Computed values

compound  space group  system  functional  remark  vertical photoionization energy (electron release from charge -2) [eV]
bixbyite diindium trioxide  Ia-3  pair made of an In vacancy defect and F incorporated on the O sublattice (Vac_In–F_O), on the In site with 6 O neighbours at a mean 2.19 Å, net spin 1 μB at charge -1 and 0 μB at charge -2  HISS  one charge is never the lowest (negative U); such values missed their lab check  2.65